Crystal & Space group & Theory & Bulk modulus [GPa] \\
\hline
Au1 Ga1 Se1 Te1 & P3m1 & PET-MAD-S 1.6 (machine-learned potential) & 50 \\
Ba1 Li2 Rb1 Se4 & I4mm & PET-OMat-S (machine-learned potential) & 30 \\
Ag2CdSiSe4 & I-4 & MACE-MPA-0 (machine-learned potential) & 44 \\
Ca1 O6 Zn5 & P-4m2 & SevenNet-l3i5 (machine-learned potential) & 118 \\
As2 Bi1 Hf3 Ru3 & P3 & MACE-MPA-0 (machine-learned potential) & 173 \\
La2TiVO6 & Fm-3m & MACE-MPA-0 (machine-learned potential) & 187 \\
CuPt-ordered GaAs0.5Sb0.5 & R3m & DFT-PBE & 51 \\
As3 B4 In3 Sb4 & R3m & PET-OMAD-S (machine-learned potential) & 69 \\